DFT results

At the an independent-particle absorption spectrum (r²SCAN+rVV10, shifted to HSE06's gap) level, caesium auride (Pm-3m, no. 221) shows an ε_∞ (IPA) of 6.44, a spread in the absorption edge across light polarizations of 0.00 eV and a computed offset of the absorption edge above E_g of 0.59 eV. According to r²SCAN with independent particles and rev-vdW-DF2's gap, Sr2PtBr2 (R-3m) has an ε_∞ (IPA) of 5.94 and a spread in the absorption edge across light polarizations of 0.37 eV. At the r²SCAN with independent particles and rev-vdW-DF2's gap level, MgIn2Se4 (R-3m) shows an ε_∞ (IPA) of 7.99 and a spread in the absorption edge across light polarizations of 0.45 eV. At the r²SCAN+rVV10 with independent particles and HSE06's gap level, SbCl4F (I-4, no. 82) shows an ε_∞ (IPA) of 3.14, a V_d of 17.5, a spread in the absorption edge across light polarizations of 0.08 eV, a theoretical maximum solar cell efficiency for a film 500 nm thick of 4.1 % and an abs. coeff. (589 nm) of 0.00 per μm. According to r²SCAN+rVV10 with independent particles and HSE06's gap, TiLi2Br6 (P-31m, no. 162) (gap: HSE06, wavelength: 589, thickness: 500) has an ε_∞ (IPA) of 4.68. According to an independent-particle absorption spectrum (r²SCAN, shifted to HSE06's gap), Ca2PI (R-3m, no. 166) has an ε_∞ (IPA) of 5.42, a Δn(ω→0) in the IPA of 0.009, a zero-frequency IPA refractive index n(0) of 2.33, a spread in the absorption edge across light polarizations of 0.12 eV and a computed offset of the absorption edge above E_g of 0.32 eV. According to r²SCAN+rVV10 with independent particles and HSE06's gap, SnBaTeS (P4/nmm, no. 129) has an ε_∞ (IPA) of 17.59, a spread in the absorption edge across light polarizations of 0.32 eV, a theoretical maximum solar cell efficiency for a film 500 nm thick of 31.1 % and an abs. coeff. (589 nm) of 70.56 per μm. According to r²SCAN+rVV10 with independent particles and HSE06's gap, WSi2P4 (P63/mmc) has an ε_∞ (IPA) of 13.62, a spread in the absorption edge across light polarizations of 1.17 eV, a theoretical maximum solar cell efficiency for a film 500 nm thick of 25.0 % and an abs. coeff. (589 nm) of 10.27 per μm. According to r²SCAN+rVV10 with independent particles and HSE06's gap, InYP2 (P3m1, no. 156) (gap: HSE06, wavelength: 589, thickness: 500) has an ε_∞ (IPA) of 11.35. According to r²SCAN with independent particles and HSE06's gap, Rb2OTe (Cmc21, no. 36) has an ε_∞ (IPA) of 3.77, a V_d of 10.5, a spread in the absorption edge across light polarizations of 0.15 eV, a theoretical maximum solar cell efficiency for a film 500 nm thick of 3.1 % and an abs. coeff. (589 nm) of 0.00 per μm. According to r²SCAN with independent particles and HSE06's gap, CsF3 (Cmcm) has an ε_∞ (IPA) of 3.12, a spread in the absorption edge across light polarizations of 0.33 eV and an abs. coeff. (589 nm) of 0.00 per μm. According to r²SCAN+rVV10 with independent particles and HSE06's gap, SrBaSbO4 (P1, no. 1) has an ε_∞ (IPA) of 4.32, a spread in the absorption edge across light polarizations of 0.41 eV, a theoretical maximum solar cell efficiency for a film 500 nm thick of 2.8 % and an abs. coeff. (589 nm) of 0.00 per μm. At the r²SCAN+rVV10 with independent particles and r²SCAN+rVV10's gap level, BiGaCs2H2 (Imm2, no. 44) shows an ε_∞ (IPA) of 6.92 and a spread in the absorption edge across light polarizations of 0.42 eV. According to r²SCAN+rVV10 with independent particles and HSE06's gap, delafossite AgInO2 (R-3m) has an ε_∞ (IPA) of 4.65, a spread in the absorption edge across light polarizations of 0.83 eV, a theoretical maximum solar cell efficiency for a film 500 nm thick of 1.7 % and an abs. coeff. (589 nm) of 0.00 per μm. According to r²SCAN+rVV10 with independent particles and r²SCAN+rVV10's gap, hexagonal Na3Sb (P63/mmc) has an ε_∞ (IPA) of 7.67 and a spread in the absorption edge across light polarizations of 0.23 eV. At the r²SCAN+rVV10 with independent particles and HSE06's gap level, CuKTe (P63/mmc, no. 194) shows an ε_∞ (IPA) of 6.16, a spread in the absorption edge across light polarizations of 1.78 eV, a theoretical maximum solar cell efficiency for a film 500 nm thick of 26.8 % and an abs. coeff. (589 nm) of 4.27 per μm. At the an independent-particle absorption spectrum (r²SCAN+rVV10, shifted to HSE06's gap) level, K3BN2 (Pnnm, no. 58) shows an ε_∞ (IPA) of 3.26, a V_d of 22.3, a spread in the absorption edge across light polarizations of 0.56 eV and a computed offset of the absorption edge above E_g of 0.81 eV. According to r²SCAN with independent particles and HSE06's gap, KBOC (R3m, no. 160) (gap: HSE06, wavelength: 532, thickness: 500) has an ε_∞ (IPA) of 2.44. At the an independent-particle absorption spectrum (r²SCAN, shifted to HSE06's gap) level, K7SbS6 (R3, no. 146) shows an ε_∞ (IPA) of 3.49, a Δn(ω→0) in the IPA of 0.013, a zero-frequency IPA refractive index n(0) of 1.87, a spread in the absorption edge across light polarizations of 0.10 eV and a computed offset of the absorption edge above E_g of 0.10 eV. At the r²SCAN+rVV10 with independent particles and HSE06's gap level, Cd2HgBr6 (P-31m, no. 162) shows an ε_∞ (IPA) of 4.30, a V_d of 18.1, a spread in the absorption edge across light polarizations of 0.08 eV, a theoretical maximum solar cell efficiency for a film 500 nm thick of 1.1 % and an abs. coeff. (589 nm) of 0.00 per μm. According to r²SCAN+rVV10 with independent particles and HSE06's gap, Si3Cl4F4 (Cc, no. 9) has an ε_∞ (IPA) of 2.86, a V_d of 8.8, a spread in the absorption edge across light polarizations of 2.50 eV, a theoretical maximum solar cell efficiency for a film 500 nm thick of 5.2 % and an abs. coeff. (589 nm) of 0.00 per μm. According to r²SCAN+rVV10 with independent particles and G0W0's gap, aluminum oxide bromide (Pmmn, no. 59) has an ε_∞ (IPA) of 3.16. At the r²SCAN+rVV10 with independent particles and r²SCAN+rVV10's gap level, In2Se2S (Cc) shows an ε_∞ (IPA) of 7.01 and a spread in the absorption edge across light polarizations of 0.33 eV. According to r²SCAN+rVV10 with independent particles and HSE06's gap, Sr3B2Se6 (R-3c, no. 167) has an ε_∞ (IPA) of 5.05, a V_d of 13.5, a spread in the absorption edge across light polarizations of 0.09 eV, a theoretical maximum solar cell efficiency for a film 500 nm thick of 2.4 % and an abs. coeff. (589 nm) of 0.00 per μm.